Task: estimate the PBE+D3 result for dhcp Cu.
Answer: density of states N(E) averaged over approximately E_F ± 0.2 eV 0.318 states/eV per atom and mean Fermi velocity ⟨v_F⟩ 9.657 10⁵ m/s

Q: What does LDA (VWN) give for the Cu3Sn (0001) surface (P63/mmc) (6.4 Å film)?
A: The density of states N(E) averaged over approximately E_F ± 0.2 eV is 0.389 states/eV per atom.

Task: estimate the LDA result for the B20 PtAl (001) surface (4.9 Å film).
Answer: density of states N(E) averaged over approximately E_F ± 0.2 eV 0.532 states/eV per atom

Task: estimate the PBE result for the BaSr (010) surface (Cmmm) (10.1 Å film).
Answer: density of states N(E) averaged over approximately E_F ± 0.2 eV 1.207 states/eV per atom

Task: estimate the PBE result for a film with its surfaces parallel to the (001) planes of FeB (about 7 Å thick).
Answer: density of states N(E) averaged over approximately E_F ± 0.2 eV 0.818 states/eV per atom, DOS spin polarization near E_F -54.15 % and largest atomic spin magnetic moment 1.757 μB

Q: What does PBE give for a (10-10) film of PtSb (about 11 Å thick)?
A: The density of states N(E) averaged over approximately E_F ± 0.2 eV is 0.459 states/eV per atom.

Q: What does PBE give for the HfZr (11-20) surface (P-6m2) (4.8 Å film)?
A: The density of states N(E) averaged over approximately E_F ± 0.2 eV is 1.267 states/eV per atom.

Q: What does LDA give for half-Heusler MgPtSb (F-43m)?
A: The density of states N(E) averaged over approximately E_F ± 0.2 eV is 0.425 states/eV per atom and the mean Fermi velocity ⟨v_F⟩ is 7.668 10⁵ m/s.

Q: What does optB88-vdW give for a film with its surfaces parallel to the (110) planes of TaC (about 8 Å thick)?
A: The density of states N(E) averaged over approximately E_F ± 0.2 eV is 0.331 states/eV per atom.

Q: What does PBE give for a film with its surfaces parallel to the (001) planes of Cd (about 11 Å thick)?
A: The density of states N(E) averaged over approximately E_F ± 0.2 eV is 0.441 states/eV per atom.

Task: estimate the PBEsol result for the (11-20) surface of Ti2NO (R-3m) (7.5 Å film).
Answer: density of states N(E) averaged over approximately E_F ± 0.2 eV 0.700 states/eV per atom

Q: What does PBE+D3(BJ) give for a 2D sheet of VOCl (Pmmn) (2 layers)?
A: The density of states N(E) averaged over approximately E_F ± 0.2 eV is 0.745 states/eV per atom, the DOS spin polarization near E_F is 100 % and the largest atomic spin magnetic moment is 1.881 μB.